Simulation summary

compound & case & functional & remark & shortest bond from adsorbate Si to surface O [Å] \\
\hline
SiF4 adsorbed on Mo(110)-(2×1)-O with 0.5 ML O in threefold hollows & associative (non-dissociative) adsorption at 0.89 nm⁻² & rev-vdW-DF2 & partly dissociated, with a bond stretched by over 18%; at best metastable, as a reacted form is lower in r2SCAN+rVV10 & 1.73 \\